## B4Co2Ta (Immm)
GGA-PBEsol results
min. optical phonon freq. at Γ (imag. as negative): 172.1 cm^-1
λ: 0.157
electronic MFP λe (T = 300 K): 17.01 nm

## AsGa2InN2 (P3m1)
GGA-PBEsol results
density of electronic states g(E) within roughly 0.2 eV on either side of the Fermi level: 0.105 states/eV per atom
G_VRH: 42.69 GPa
polycrystalline Young's modulus (Hill): 113.3 GPa
C11: 171.7 GPa
C12: 79.86 GPa
C13: 64.98 GPa

## BeCu2PbTe4 (I-4)
GGA-PBEsol results
remark: without LO-TO splitting
top zone-centre optical mode: 426 cm^-1

## H6Li2Pt (Fm-3m), (001) plane strained biaxially by +3.6%
LDA results
average volume per atom: 8.0 Å³ per atom

## In4Sb3N (P-43m)
LDA results
formation enthalpy: 0.04 eV/atom

## anti-rutile NTi2, +1.5% strain along [110], no Poisson relaxation
BLYP results
density of electronic states g(E) within roughly 0.2 eV on either side of the Fermi level: 0.512 states/eV per atom

## AlAs4BIn2 (Amm2), (001) plane strained biaxially by +2.25%
LDA results
strain energy: 6.788 meV per atom
mean biaxial stress (tension positive): 2.146 GPa

## NbNi2Si2 (I4/mmm)
GGA-PBEsol results
formation enthalpy: -0.66 eV/atom